DFT results

ZrSiO4 (I41/amd, #141), Ba_Si defect | DD-RSH-CAM | d_min(Ba–O), q = +3: 2.37 Å | off-centre displacement of the Ba atom at charge +3: 0.94 Å | d_min(Ba–O), q = +1: 2.31 Å | off-centre displacement of the Ba atom at charge +1: 0.81 Å | d_min(Ba–O), q = 0: 2.29 Å | off-centre displacement of the Ba atom at charge 0: 0.84 Å